DFT results

GGA-PBEsol run on Si3Ge3N8 (R3, rhombohedral), +1.5% uniaxial strain along [0001] finished: strain energy per atom = 2.750 meV/atom, uniaxial tensile stress (negative in compression) = 6.028 GPa
rVV10 run on Co3IrSi4 (R3, rhombohedral), -1% uniaxial strain along [0001] finished: strain energy per atom = 1.042 meV/atom, uniaxial tensile stress (negative in compression) = -2.869 GPa
GFN1-xTB (tight binding) run on diamond (C), +1% biaxial strain in the (110) plane finished: strain energy per atom = 4.698 meV/atom, mean in-plane stress (negative in compression) = 13.30 GPa
PET-OMAD-S+D3(BJ) (machine-learned potential) run on InGaSSe (P-6m2), +0.75% biaxial strain in the (0001) plane finished: strain energy per atom = 0.843 meV/atom, mean in-plane stress (negative in compression) = 0.753 GPa
SevenNet-l3i5 (machine-learned potential) run on MoWO6 (I4/mmm, tetragonal), +0.75% biaxial strain in the (100) plane finished: strain energy per atom = 1.852 meV/atom, mean in-plane stress (negative in compression) = 2.743 GPa
PET-OMat-S+D3(BJ) (machine-learned potential) run on AgYSTe (Pmm2, orthorhombic), +2% biaxial strain in the (001) plane finished: strain energy per atom = 4.923 meV/atom, mean in-plane stress (negative in compression) = 1.653 GPa
GGA-PBEsol run on CdHgTe2 (P3m1), +1% biaxial strain in the (0001) plane finished: strain energy per atom = 1.442 meV/atom, mean in-plane stress (negative in compression) = 0.724 GPa
PET-OMat-S (machine-learned potential) run on WTaCN (Pmm2, orthorhombic), +3% uniaxial strain along [001], other dimensions held finished: strain energy per atom = 18.72 meV/atom, uniaxial tensile stress (negative in compression) = 18.02 GPa
PET-OMat-S (machine-learned potential) run on SiGe (P-6m2, hexagonal), -1.5% biaxial strain in the (10-10) plane, other dimensions held finished: strain energy per atom = 5.839 meV/atom, mean in-plane stress (negative in compression) = -2.914 GPa
WC run on PbSbAsO6 (P312), -1% biaxial strain in the (0001) plane finished: strain energy per atom = 2.507 meV/atom, mean in-plane stress (negative in compression) = -2.860 GPa
PBE+D3(BJ) run on MoSTe (P-3m1), +1.6% biaxial strain in the (0001) plane, other dimensions held finished: strain energy per atom = 6.464 meV/atom, mean in-plane stress (negative in compression) = 3.219 GPa
MACE-MPA-0 (machine-learned potential) run on SnTiPb2O6 (Fm-3m, cubic), +1% uniaxial strain along [110] finished: strain energy per atom = -0.182 meV/atom, uniaxial tensile stress (negative in compression) = 0.547 GPa
PET-OMAD-S (machine-learned potential) run on γ-CuI (F-43m, cubic), -2.25% biaxial strain in the (111) plane, other dimensions held finished: strain energy per atom = 9.887 meV/atom, mean in-plane stress (negative in compression) = -2.788 GPa
vdW-DF run on ZrHfO4 (Pc, monoclinic), -0.8% biaxial strain in the (001) plane finished: strain energy per atom = 1.951 meV/atom, mean in-plane stress (negative in compression) = -3.307 GPa
PET-OMat-S (machine-learned potential) run on fluorite-type CoSi2 (Fm-3m, cubic), +3% uniaxial strain along [111] finished: strain energy per atom = 6.030 meV/atom, uniaxial tensile stress (negative in compression) = 4.440 GPa
r2SCAN+rVV10 run on PbSb2Te4 (R-3m, rhombohedral), +1.5% biaxial strain in the (0001) plane finished: strain energy per atom = 3.149 meV/atom, mean in-plane stress (negative in compression) = 0.998 GPa
GFN1-xTB (tight binding) run on Ga3In3P5As (P3m1, trigonal), +3% shear strain between [1-100] and [0001] finished: strain energy per atom = 1.403 meV/atom, shearing stress (τ) = 0.609 GPa
GGA-PBEsol run on Na2La2Ti3O10 (I4/mmm), +4.5% biaxial strain in the (001) plane, other dimensions held finished: strain energy per atom = 45.84 meV/atom, mean in-plane stress (negative in compression) = 12.18 GPa
MACE-MPA-0 (machine-learned potential) run on kyawthuite (BiSbO4) (C2/c, monoclinic), +3.6% shear strain between [010] and [001] finished: strain energy per atom = 5.135 meV/atom, shearing stress (τ) = 3.264 GPa
PET-OMAD-S (machine-learned potential) run on rock-salt ScS (Fm-3m, cubic), +1.5% biaxial strain in the (110) plane, other dimensions held finished: strain energy per atom = 5.662 meV/atom, mean in-plane stress (negative in compression) = 3.442 GPa
PET-OMAD-S (machine-learned potential) run on AgW2 (Fmmm, orthorhombic), +0.75% uniaxial strain along [100] finished: strain energy per atom = 0.498 meV/atom, uniaxial tensile stress (negative in compression) = 1.331 GPa
MACE-MPA-0 (machine-learned potential) run on Mn3Ba2As2O2 (I-4m2, tetragonal), -1% uniaxial strain along [110] finished: strain energy per atom = 0.576 meV/atom, uniaxial tensile stress (negative in compression) = -0.862 GPa
GFN1-xTB (tight binding) run on Pb8SSe7 (Amm2, orthorhombic), +2% uniaxial strain along [100], other dimensions held finished: strain energy per atom = 8.605 meV/atom, uniaxial tensile stress (negative in compression) = 5.111 GPa
PET-MAD-S 1.6 (machine-learned potential) run on Pt8Ge3Si5 (Pm, monoclinic), +0.5% biaxial strain in the (001) plane finished: strain energy per atom = 0.597 meV/atom, mean in-plane stress (negative in compression) = 1.122 GPa
GGA-PBEsol run on NiRuSi2 (P21, monoclinic), -1% biaxial strain in the (001) plane finished: strain energy per atom = 2.992 meV/atom, mean in-plane stress (negative in compression) = -3.941 GPa
MACE-MPA-0 (machine-learned potential) run on InGa3O6 (Cm), +4.5% biaxial strain in the (010) plane, other dimensions held finished: strain energy per atom = 42.37 meV/atom, mean in-plane stress (negative in compression) = 11.47 GPa
rev-vdW-DF2 run on Mo4S5SeTe2 (Cm), +1.5% biaxial strain in the (100) plane finished: strain energy per atom = 5.805 meV/atom, mean in-plane stress (negative in compression) = 3.085 GPa
r²SCAN run on Ag2Se (Fm-3m), +2.4% biaxial strain in the (001) plane, other dimensions held finished: strain energy per atom = 9.453 meV/atom, mean in-plane stress (negative in compression) = 2.743 GPa
EAM (force field) run on h-Al2Ti, +3.6% shear strain between [010] and [100] finished: strain energy per atom = 5.438 meV/atom, shearing stress (τ) = 2.902 GPa
MEAM (force field) run on Fe2Mn (P-3m1, trigonal), +1.5% biaxial strain in the (0001) plane, other dimensions held finished: strain energy per atom = 5.449 meV/atom, mean in-plane stress (negative in compression) = 4.715 GPa
SevenNet-0 (machine-learned potential) run on Ir2PtNiSi4 (Pm), +3% uniaxial strain along [001] finished: strain energy per atom = 3.284 meV/atom, uniaxial tensile stress (negative in compression) = 2.683 GPa
r²SCAN run on Zn2SeTe (R3m), +2% uniaxial strain along [0001] finished: strain energy per atom = 2.755 meV/atom, uniaxial tensile stress (negative in compression) = 1.829 GPa